{"formula": "Sr2PtPd3Si4 (strontium platinum palladium silicide)", "sg": "C222", "case": "nickel replacing palladium (4-fold site), 1 in 9", "xc": "r²SCAN", "density of states within about 0.4 eV of the Fermi level [states/eV per atom]": 0.444}
{"formula": "TiPdGe (titanium palladium germanide)", "sg": "P31m", "case": "ruthenium replacing palladium, 1 in 9", "xc": "r²SCAN", "remark": "doubtful: the average over energy may be far from the value at the Fermi level itself, and can even change the other way", "density of states within about 0.4 eV of the Fermi level [states/eV per atom]": 0.597}